{"compound": "monoclinic C3H6N2O2S", "space_group": "#14", "method": "r2SCAN + SOC", "spin splitting of the valence band [meV]": 0.00, "valence-band spin-splitting constant [eV Å]": 0.00, "energy separation of the spin-split conduction bands [meV]": 0.00, "k-linear conduction-band spin-splitting coefficient [eV Å]": 0.00}
{"compound": "orthorhombic Ca3Zn4Si4", "space_group": "#71", "method": "DFT-r2SCAN", "reflectance at a wavelength of 450 nm [%]": 56, "reflectance at a wavelength of 550 nm [%]": 55, "reflectance at a wavelength of 633 nm [%]": 52, "reflectance at a wavelength of 650 nm [%]": 52}